Simulation summary

a Ge₄TeSe₃(100) slab (No. 31) (Ge₂TeSe-terminated, with Ge₂Se₂ beneath, from the bulk band edges) was studied in r²SCAN+rVV10, where its electron affinity equals 3.90 eV.
A Li dopant on a Mg site (Li_Mg) in wadsleyite (magnesium orthosilicate) (position 4a, x/a = 0, y/b = 0, z/c = 0) was studied in r²SCAN with HSE06 band edges (remark: further charges may be stable), where its unpaired electrons (charge 0) equals 1 and its unpaired electrons (charge -1) equals 0.00.
A Se–vacancy defect pair (Se_P–V_In) in indium phosphide was studied in DFT-HSE06 (remark: Se_P–v_In(+1) can rearrange into a lower defect; Se_P–v_In can rearrange into a lower defect; shallow levels aren't counted), where its highest stable charge equals 1 e.
Within r²SCAN with HSE06 band edges, a F dopant on an O site (F_O) in HgCdO₂ (mercury cadmium oxide) (No. 166) (remark: further charges may be stable) is found to have an emission width at 300 K (hole capture at charge 0) of 0.49 eV.
Within DFT-r2SCAN, Zr₅BN₄ (No. 87) is found to have a nearest neighbours (Zr–N) of 2.30 Å and a nearest neighbours (Zr–B) of 2.31 Å.
N on O's site in alpha-PbO (P4/nmm) was studied in DFT-HSE06 (remark: further charges may be stable), where its emission width at 300 K (electron capture at charge 0) equals 0.35 eV.
The (100) surface of ScInO₃ (scandium indium oxide) (No. 62) (terminated by 2 O, with O beneath, from the bulk band edges) was studied in DFT-r2SCAN, where its electron affinity equals 2.52 eV.
Within r²SCAN+rVV10, a configurationally random alloy of Mo₀.₉₂₃Si₀.₀₇₇S₂ (No. 160) is found to have an energy of formation of -0.90 eV per atom.